Simulation summary

Within r2SCAN+rVV10 shifted to the HSE06 gap, Br6CsPTl2 (space group R3m) is found to have an index of refraction at 589 nm for light polarized perpendicular to the c-axis of 2.33 and a refractive index n in the crystallographic c direction at λ = 589 nm of 2.43.

Within r2SCAN+rVV10 shifted to the HSE06 gap, HfRb2S2Se (space group Cmcm) is found to have a refractive index along the a axis at 589 nm of 2.14, an index of refraction for b-polarized light (589 nm) of 2.22 and a refractive index n in the crystallographic c direction at λ = 589 nm of 2.37.

Within r2SCAN+U shifted to the HSE06 gap, O9Sc2Ti4 (space group Cc) is found to have a RI at 589 nm (18° from the c axis) of 2.44, a RI at 589 nm (vibration direction 17° from a) of 2.53 and an index of refraction for b-polarized light (589 nm) of 2.66.

Na2HgGaF8 (space group Cmmm) was studied in r2SCAN shifted to the HSE06 gap, where its refractive index along the a axis at 589 nm equals 0.00, its index of refraction for b-polarized light (589 nm) equals 1.74 and its refractive index n in the crystallographic c direction at λ = 589 nm equals 1.55.

Within r2SCAN+rVV10 shifted to the HSE06 gap, Ac2NdTe6Tl3 (space group C2/m) is found to have a refractive index n for 589 nm light polarised normal to (001) of 3.29, an index of refraction for b-polarized light (589 nm) of 3.31 and a refractive index along the a axis at 589 nm of 3.31.

Ba2CoSbO6 (space group I4/mmm) was studied in r2SCAN+U shifted to the HSE06 gap, where its index of refraction at 589 nm for light polarized perpendicular to the c-axis equals 2.18 and its refractive index n in the crystallographic c direction at λ = 589 nm equals 2.54.

CuO4PdSc (space group Imma) was studied in r2SCAN shifted to the HSE06 gap, where its refractive index along the a axis at 589 nm equals 2.95, its index of refraction for b-polarized light (589 nm) equals 2.49 and its refractive index n in the crystallographic c direction at λ = 589 nm equals 4.36.

Ag4F7In (space group P-1) was studied in r2SCAN shifted to the HSE06 gap, where its RI at 589 nm (23° from the c axis) equals 1.83, its index of refraction at 589 nm along a principal axis tilted 37° from b equals 1.90 and its RI at 589 nm (vibration direction 17° from a) equals 1.98.

BiNbO6Zr (space group P-31c) was studied in r2SCAN shifted to the HSE06 gap, where its index of refraction at 589 nm for light polarized perpendicular to the c-axis equals 2.41 and its refractive index n in the crystallographic c direction at λ = 589 nm equals 2.33.

Within r2SCAN shifted to the HSE06 gap, TlC3H2Se (space group P-1) is found to have a RI at 589 nm (vibration direction 34° from a) of 2.75, an index of refraction at 589 nm along a principal axis tilted 53° from b of 2.77 and a RI at 589 nm (34° from the c axis) of 2.92.

Within r2SCAN shifted to the HSE06 gap + spin-orbit coupling, La3BiSe6 (space group Cmc21) is found to have a refractive index along the a axis at 589 nm of 3.05, an index of refraction for b-polarized light (589 nm) of 2.85 and a refractive index n in the crystallographic c direction at λ = 589 nm of 3.61.

Within r2SCAN+U shifted to the HSE06 gap, F5NiSc (space group C2/c) is found to have a refractive index n in the crystallographic c direction at λ = 589 nm of 1.51, an index of refraction for b-polarized light (589 nm) of 1.53 and a refractive index along a* (λ = 589 nm) of 1.57.

NaHoS2 (space group R-3m) was studied in r2SCAN shifted to the HSE06 gap, where its index of refraction at 589 nm for light polarized perpendicular to the c-axis equals 2.35 and its refractive index n in the crystallographic c direction at λ = 589 nm equals 2.21.

Within r2SCAN shifted to the HSE06 gap, CrCmOS2 (space group C2/m) is found to have a RI at 589 nm (vibration direction 25° from a) of 2.96, a RI at 589 nm (26° from the c axis) of 3.25 and an index of refraction for b-polarized light (589 nm) of 3.39.

Within r2SCAN shifted to the HSE06 gap, NaCd2F5 (space group Cmcm) is found to have a refractive index along the a axis at 589 nm of 1.44, an index of refraction for b-polarized light (589 nm) of 1.45 and a refractive index n in the crystallographic c direction at λ = 589 nm of 1.44.

Cl6MnNiRb2 (space group R-3m) was studied in r2SCAN+U+rVV10 shifted to the HSE06 gap, where its index of refraction at 589 nm for light polarized perpendicular to the c-axis equals 1.83 and its refractive index n in the crystallographic c direction at λ = 589 nm equals 1.84.

N8PuRe2Sr3 (space group P-3m1) was studied in r2SCAN shifted to the HSE06 gap, where its index of refraction at 589 nm for light polarized perpendicular to the c-axis equals 2.90 and its refractive index n in the crystallographic c direction at λ = 589 nm equals 2.97.

Br6CsMoTl (space group P-31c) was studied in r2SCAN+U+rVV10 shifted to the HSE06 gap, where its index of refraction at 589 nm for light polarized perpendicular to the c-axis equals 1.98 and its refractive index n in the crystallographic c direction at λ = 589 nm equals 2.20.

Within r2SCAN+rVV10 shifted to the HSE06 gap, Rb2Ac2USe6 (space group C2/m) is found to have a refractive index n for 589 nm light polarised normal to (001) of 2.02, a RI at 589 nm (vibration direction 29° from a) of 2.18 and an index of refraction at 589 nm along a principal axis tilted 29° from b of 2.19.

Within r2SCAN shifted to the HSE06 gap, HfNa2S6Y2 (space group C2/m) is found to have a refractive index n for 589 nm light polarised normal to (001) of 2.27, a refractive index along the a axis at 589 nm of 2.47 and an index of refraction for b-polarized light (589 nm) of 2.49.

Within r2SCAN shifted to the HSE06 gap + spin-orbit coupling, AtO2RaSb (space group Cmcm) is found to have a refractive index along the a axis at 589 nm of 2.24, an index of refraction for b-polarized light (589 nm) of 2.22 and a refractive index n in the crystallographic c direction at λ = 589 nm of 2.28.

BrClS2Sc2 (space group Pmm2) was studied in r2SCAN+rVV10 shifted to the HSE06 gap, where its refractive index along the a axis at 589 nm equals 2.41, its index of refraction for b-polarized light (589 nm) equals 2.52 and its refractive index n in the crystallographic c direction at λ = 589 nm equals 2.25.

Tl3CrSb2Se6 (space group C2/m) was studied in r2SCAN+rVV10 shifted to the HSE06 gap, where its RI at 589 nm (41° from the c axis) equals 4.85, its index of refraction for b-polarized light (589 nm) equals 5.02 and its RI at 589 nm (vibration direction 24° from a) equals 5.21.

Br6Cs2Li2Pb (space group C2/m) was studied in r2SCAN+rVV10 shifted to the HSE06 gap, where its RI at 589 nm (vibration direction 11° from a) equals 1.82, its index of refraction for b-polarized light (589 nm) equals 1.83 and its RI at 589 nm (37° from the c axis) equals 1.87.

BrI6Nb3S (space group P3m1) was studied in r2SCAN+rVV10 shifted to the HSE06 gap, where its index of refraction at 589 nm for light polarized perpendicular to the c-axis equals 3.08 and its refractive index n in the crystallographic c direction at λ = 589 nm equals 2.34.

Within r2SCAN+rVV10 shifted to the HSE06 gap, CdKNaTe2 (space group I-4m2) is found to have an index of refraction at 589 nm for light polarized perpendicular to the c-axis of 2.72 and a refractive index n in the crystallographic c direction at λ = 589 nm of 2.93.

BaMn3Fe3O11 (space group Cmcm) was studied in r2SCAN+U shifted to the HSE06 gap, where its refractive index along the a axis at 589 nm equals 2.64, its index of refraction for b-polarized light (589 nm) equals 2.67 and its refractive index n in the crystallographic c direction at λ = 589 nm equals 2.49.

Ag2Cl5La (space group C2/c) was studied in r2SCAN+rVV10 shifted to the HSE06 gap, where its RI at 589 nm (21° from the c axis) equals 1.88, its index of refraction for b-polarized light (589 nm) equals 1.93 and its RI at 589 nm (vibration direction 42° from a) equals 1.94.

Within r2SCAN shifted to the HSE06 gap + spin-orbit coupling, Ag2BaCl6Pb (space group R3) is found to have an index of refraction at 589 nm for light polarized perpendicular to the c-axis of 1.99 and a refractive index n in the crystallographic c direction at λ = 589 nm of 1.92.

Within r2SCAN shifted to the HSE06 gap, Na4Si2S5 (space group P-1) is found to have an index of refraction at 589 nm for polarization perpendicular to the ac-plane of 2.05, a RI at 589 nm (vibration direction 3° from a) of 2.16 and a RI at 589 nm (17° from the c axis) of 2.19.

Within r2SCAN shifted to the HSE06 gap, O3SnZn (space group Pnma) is found to have a refractive index along the a axis at 589 nm of 2.07, an index of refraction for b-polarized light (589 nm) of 2.05 and a refractive index n in the crystallographic c direction at λ = 589 nm of 2.05.

TlSr2YCu2O7 (space group P4/mmm) was studied in r2SCAN shifted to the HSE06 gap, where its index of refraction at 589 nm for light polarized perpendicular to the c-axis equals 2.61 and its refractive index n in the crystallographic c direction at λ = 589 nm equals 2.39.